DFT results

Zr4GeSi (space group I422), -4.5% biaxial strain in the (100) plane, other dimensions held
functional: DFT (PBEsol)
minimum optical phonon frequency ω_min at the Γ point (imaginary modes negative): 144.7 cm-1

Ag₂Cl₆Zr (space group R3̄, rhombohedral), +1% biaxial strain parallel to (0001)
functional: PET-MAD-S 1.6+D3(BJ) (machine-learned potential)
minimum optical phonon frequency ω_min at the Γ point (imaginary modes negative): 40.03 cm-1

BaPt2Zn2 (space group I4/mmm), at 3 GPa
functional: HSE06 hybrid DFT
minimum optical phonon frequency ω_min at the Γ point (imaginary modes negative): 63.56 cm-1

Bi₂CaIn₄ (space group C2/m, monoclinic)
functional: r2SCAN meta-GGA
minimum optical phonon frequency ω_min at the Γ point (imaginary modes negative): 23.04 cm-1

Sc2HfInC (space group P4/mmm), +0.5% uniaxial strain along [110]
functional: r2SCAN meta-GGA
minimum optical phonon frequency ω_min at the Γ point (imaginary modes negative): 121.7 cm-1

CdS₃SeZn₃ (space group R3m, rhombohedral)
functional: PET-OMat-S+D3(BJ) (machine-learned potential)
minimum optical phonon frequency ω_min at the Γ point (imaginary modes negative): 59.88 cm-1
lattice thermal conductivity at 300 K, averaged over x, y and z: 10.71 W/mK
lattice thermal conductivity perpendicular to the c axis at 300 K: 10.66 W/mK
c-axis κ_lat at 300 K: 10.82 W/mK
average κ_L at 300 K (isotopically pure): 11.09 W/mK

KLi₂RbSe₂ (space group P4mm, tetragonal), +1.5% biaxial strain parallel to (110)
functional: DFT (PBEsol)
minimum optical phonon frequency ω_min at the Γ point (imaginary modes negative): 73.31 cm-1
average electronic part of the relative permittivity: 4.151
polarization-averaged long-wavelength refractive index: 2.037

CMgScSnTi (space group Pmmm, orthorhombic), +2.25% strain along the [010] axis, no transverse cell relaxation
functional: HSE06 hybrid DFT
minimum optical phonon frequency ω_min at the Γ point (imaginary modes negative): 119.9 cm-1

C₂Ga₂Mn₃V (space group P3m1, trigonal)
functional: r2SCAN meta-GGA
minimum optical phonon frequency ω_min at the Γ point (imaginary modes negative): 91.55 cm-1

C₃Si₂Ti (space group P3m1, trigonal), P = 5 GPa
functional: r2SCAN meta-GGA
minimum optical phonon frequency ω_min at the Γ point (imaginary modes negative): 138.2 cm-1
lattice thermal conductivity at 300 K, averaged over x, y and z: 143.7 W/mK
lattice thermal conductivity perpendicular to the c axis at 300 K: 180.1 W/mK
c-axis κ_lat at 300 K: 70.79 W/mK
average κ_L at 300 K (isotopically pure): 165.4 W/mK

Al₂Au₂MgSr (space group P3̄m1, trigonal)
functional: r2SCAN meta-GGA
minimum optical phonon frequency ω_min at the Γ point (imaginary modes negative): 61.28 cm-1

ordered SnS₀.₂₅Se₀.₇₅ (space group Pmmm, orthorhombic)
functional: PET-MAD-S 1.6 (machine-learned potential)
minimum optical phonon frequency ω_min at the Γ point (imaginary modes negative): -107.6 cm-1

AuLaSe₂ (space group C2/m, monoclinic), -2% biaxial strain parallel to (001)
functional: DFT (PBEsol)
minimum optical phonon frequency ω_min at the Γ point (imaginary modes negative): 21.12 cm-1

CuC₂NH₂Br (space group P1̄, triclinic), +1.2% biaxial strain parallel to (010)
functional: HSE06+D3(BJ)
minimum optical phonon frequency ω_min at the Γ point (imaginary modes negative): 46.63 cm-1

FrLaO₂ (space group P6₃/mmc, hexagonal)
functional: PET-MAD-S 1.6 (machine-learned potential)
minimum optical phonon frequency ω_min at the Γ point (imaginary modes negative): 33.20 cm-1

AgCuTlInSe4 (space group I-4)
functional: DFT (PBEsol)
minimum optical phonon frequency ω_min at the Γ point (imaginary modes negative): 36.22 cm-1

CaSnO3 (space group R-3), -2% uniaxial strain along [11-20]
functional: r2SCAN meta-GGA
minimum optical phonon frequency ω_min at the Γ point (imaginary modes negative): 157.7 cm-1

AgAu₆Li (space group Cmmm, orthorhombic), -0.75% [010] uniaxial strain
functional: r2SCAN meta-GGA
minimum optical phonon frequency ω_min at the Γ point (imaginary modes negative): 51.47 cm-1

La2GaAl2Ge (space group P-6m2), +1% biaxial strain in the (0001) plane
functional: r2SCAN meta-GGA
minimum optical phonon frequency ω_min at the Γ point (imaginary modes negative): 49.06 cm-1

Pd₅Ti₃ (space group P4/mmm, tetragonal), +1.6% biaxial strain parallel to (110)
functional: r2SCAN meta-GGA
minimum optical phonon frequency ω_min at the Γ point (imaginary modes negative): 59.80 cm-1

F₆SnTa (space group Fm3̄m, cubic)
functional: PET-OMat-S (machine-learned potential)
minimum optical phonon frequency ω_min at the Γ point (imaginary modes negative): 33.42 cm-1

HfS₂SnTe₂ (space group P3m1, trigonal)
functional: optB88-vdW
minimum optical phonon frequency ω_min at the Γ point (imaginary modes negative): 18.12 cm-1

InO₈Sc₃Zn₂ (space group R3̄m, rhombohedral), keeping the Zn₂Al₃InO₈ lattice
functional: r2SCAN meta-GGA
minimum optical phonon frequency ω_min at the Γ point (imaginary modes negative): -57.48 cm-1
average electronic part of the relative permittivity: 4.152
polarization-averaged long-wavelength refractive index: 2.038
birefringence n_∥ − n_⊥ relative to the optic axis: 0.026

BrF₂K₃ (space group Immm, orthorhombic), +4.5% [100] uniaxial strain
functional: r2SCAN meta-GGA
minimum optical phonon frequency ω_min at the Γ point (imaginary modes negative): 47.04 cm-1
average electronic part of the relative permittivity: 2.134
polarization-averaged long-wavelength refractive index: 1.461

CoGeN₂ (space group P6₃/mmc, hexagonal)
functional: HSE06 hybrid DFT
minimum optical phonon frequency ω_min at the Γ point (imaginary modes negative): 77.72 cm-1

NbSn₂Te₆ (space group C2/m, monoclinic)
functional: rVV10
minimum optical phonon frequency ω_min at the Γ point (imaginary modes negative): -67.04 cm-1

H₅KMgNa₂ (space group Immm, orthorhombic)
functional: r²SCAN+D4
minimum optical phonon frequency ω_min at the Γ point (imaginary modes negative): 111.8 cm-1
average electronic part of the relative permittivity: 2.961
polarization-averaged long-wavelength refractive index: 1.721

Cs₂H₄Pd (space group P4₂/mnm, tetragonal)
functional: DFT (PBEsol)
minimum optical phonon frequency ω_min at the Γ point (imaginary modes negative): 31.39 cm-1
average electronic part of the relative permittivity: 3.053
polarization-averaged long-wavelength refractive index: 1.747
birefringence n_∥ − n_⊥ relative to the optic axis: 0.021

Al2NP (space group Pmc21), at 4 GPa
functional: r2SCAN meta-GGA
minimum optical phonon frequency ω_min at the Γ point (imaginary modes negative): 143.2 cm-1
lattice thermal conductivity at 300 K, averaged over x, y and z: 67.62 W/mK
average κ_L at 300 K (isotopically pure): 67.63 W/mK

CaIn₄La (space group Imm2, orthorhombic), -1% [100] uniaxial strain
functional: PET-MAD-S 1.6 (machine-learned potential)
minimum optical phonon frequency ω_min at the Γ point (imaginary modes negative): 57.45 cm-1

magnesium metatitanate (space group Pnma, orthorhombic), keeping the MgSiO₃ lattice
functional: rigid-ion Morse (force field)
minimum optical phonon frequency ω_min at the Γ point (imaginary modes negative): 125.9 cm-1

HgK₂O₄Pb (space group P2/m, monoclinic)
functional: HISS+SOC
minimum optical phonon frequency ω_min at the Γ point (imaginary modes negative): 45.00 cm-1